Calculated properties

* a Ga vacancy near the interface of SiO2 on the polar faces of GaN, 3.9 Å into the GaN from interface 2, the N face, (000-1), of GaN against SiO2, at a site bonded to 4 N: HISS (remark: one site in one model; the defect moves or rebonds away from this site; the same calculation in HSE06 missed its lab check) effective correlation energy U (charge 0) 1.21 eV